DFT results

r2SCAN+rVV10 predicts that CsAuIn2S4 [P-3m1] has a volume of 25.0 Å³/atom.
HSE06 gives InAs2O6 [P63] a volume of 14.8 Å³/atom.